DFT results

K2MgNp2Se6 [C2/m]; r²SCAN+rVV10; K 3p orbital occupancy per atom 6.0; centroid of the occupied K 3p PDOS (E_VBM = 0) -13.18 eV; Np 6d orbital occupancy per atom 2.3; Np 5f orbital occupancy per atom 3.9; centroid of the occupied Np 5f PDOS (E_VBM = 0) -0.58 eV; Se 4p orbital occupancy per atom 4.7
YNbSn [#129]; DFT-r2SCAN; Y 4d orbital occupancy per atom 2.1; normalized first moment of the occupied Y 4d projected density of states about E_F -1.77 eV; Nb 4d orbital occupancy per atom 4.3; normalized first moment of the occupied Nb 4d projected density of states about E_F -1.65 eV; Sn 5s orbital occupancy per atom 1.3; normalized first moment of the occupied Sn 5s projected density of states about E_F -7.80 eV
Sc3Au4Al7 [#12]; DFT-r2SCAN; Sc 3d orbital occupancy per atom 1.9; normalized first moment of the occupied Sc 3d projected density of states about E_F -1.90 eV; Au 5d orbital occupancy per atom 9.5; normalized first moment of the occupied Au 5d projected density of states about E_F -6.00 eV; Al 3p orbital occupancy per atom 2.4; normalized first moment of the occupied Al 3p projected density of states about E_F -3.73 eV
C17H14N2O [#2]; r²SCAN+rVV10; N 2p orbital occupancy per atom 3.4; centroid of the occupied N 2p PDOS (E_VBM = 0) -4.58 eV
RhPd4Pt3 [Pmm2]; DFT-r2SCAN; Rh 4d orbital occupancy per atom 8.1; normalized first moment of the occupied Rh 4d projected density of states about E_F -2.71 eV; Pd 4d orbital occupancy per atom 9.2; normalized first moment of the occupied Pd 4d projected density of states about E_F -2.84 eV; Pt 5d orbital occupancy per atom 8.9; normalized first moment of the occupied Pt 5d projected density of states about E_F -3.19 eV
TmAu3 [Pmmn]; DFT-r2SCAN; Tm 5d orbital occupancy per atom 2.3; normalized first moment of the occupied Tm 5d projected density of states about E_F -3.34 eV; Au 5d orbital occupancy per atom 9.6; normalized first moment of the occupied Au 5d projected density of states about E_F -4.73 eV
CrPd14Cu [#123]; DFT-r2SCAN; Cr 3d orbital occupancy per atom 4.7; normalized first moment of the occupied Cr 3d projected density of states about E_F -2.02 eV; Pd 4d orbital occupancy per atom 9.3; normalized first moment of the occupied Pd 4d projected density of states about E_F -2.62 eV; Cu 3d orbital occupancy per atom 9.8; normalized first moment of the occupied Cu 3d projected density of states about E_F -1.97 eV
Sr2CmNbO6 [#14]; DFT-r2SCAN; O 2p orbital occupancy per atom 5.0; centroid of the occupied O 2p PDOS (E_VBM = 0) -2.74 eV